DFT results

V2Re(213) surface (space group No. 139) / r2SCAN / work function Φ 4.12 eV
NaCaTa2N4(01-18) surface (space group No. 166) / PBEsol / work function Φ 2.53 eV
AlB2-type TiB2 (space group P6/mmm), (10-11) surface / PBEsol / work function Φ 4.58 eV; vs measured: TiB2 (P6/mmm): work function 3.88 eV (thermionic constant term, thermionic emission)
CsZr6Se8(010) surface (space group No. 25) / r2SCAN / work function Φ 0.95 eV
Re2Ga3(110) surface (space group No. 139) / r2SCAN+rVV10 / work function Φ 4.77 eV
NaSr2Y3Ag3Te9 (space group Pnma), (100) surface / r2SCAN / work function Φ 5.20 eV
Fe4Co5 (space group I4/mmm), (310) surface / r2SCAN / work function Φ 4.07 eV
MgCoGa(001) surface (space group No. 129) / r2SCAN / work function Φ 3.23 eV